Computed values

r2SCAN+SOC gives electrons in Ba3CaTa2O9 (P-3m1) a thermoelectric power at 600 K and a carrier density of 1e+18 cm⁻³ of -641 μV/K, a thermoelectric power at 600 K and a carrier density of 1e+19 cm⁻³ of -445 μV/K, a thermoelectric power at 600 K and a carrier density of 1e+20 cm⁻³ of -267 μV/K and a thermoelectric power at 600 K and a carrier density of 1e+21 cm⁻³ of -130 μV/K.

r2SCAN gives monoclinic Cu2LaO4 (C2/c, #15) (absolute temperature 600 K) an upper cut-off frequency enclosing 50% of the integrated spectral thermal conductivity κ(ω) for 100 nm grains of 73 cm⁻¹ and an upper cut-off frequency enclosing 90% of the integrated spectral thermal conductivity κ(ω) for 100 nm grains of 204 cm⁻¹.

r2SCAN predicts that tetragonal Mn2BaP2 (I4/mmm, #139) (absolute temperature 600 K) has a phonon thermal conductivity in the a direction inside one 100 nm grain of 2.5 W/mK, a lattice thermal conductivity along the b axis within a single 100 nm grain of 2.5 W/mK and a lattice thermal conductivity along the c axis within a single 100 nm grain of 1.1 W/mK.

r2SCAN gives hexagonal CuLa3GeS7 (P6_3, #173) a second-order elastic constant C11 of 114 GPa, a second-order elastic constant C12 of 38.2 GPa, a second-order elastic constant C13 of 46.2 GPa, a second-order elastic constant C33 of 94.0 GPa and a second-order elastic constant C44 of 34.7 GPa.

r2SCAN+SOC predicts that orthorhombic InYBa2Se5 (Cmc2_1, #36) has an intrinsic σ/τ at 900 K of 0.00044 ×10¹⁸ per Ω m s.

r2SCAN predicts that tetragonal TaNdNaKO5 (P4/nmm, #129) has a V/N of 15.1 Å3/atom.

HSE06 gives hole transport in monoclinic Sm2C3N6 (C2/m, #12) a thermoelectric power at 300 K and a carrier density of 1e+18 cm⁻³ of 634 μV/K, a thermoelectric power at 300 K and a carrier density of 1e+19 cm⁻³ of 436 μV/K, a thermoelectric power at 300 K and a carrier density of 1e+20 cm⁻³ of 241 μV/K and a thermoelectric power at 300 K and a carrier density of 1e+21 cm⁻³ of 80 μV/K.

r2SCAN predicts that orthorhombic Ni3Ta2S8 (Pbam, #55) (absolute temperature 600 K) has a third- to second-order force ratio F3/F2 in percent at classical thermal displacements of 21, a four-phonon percentage of the total scattering rate of heat-carrying phonons of 7 and a percentage of κ_lat carried by phonon coherences of 2.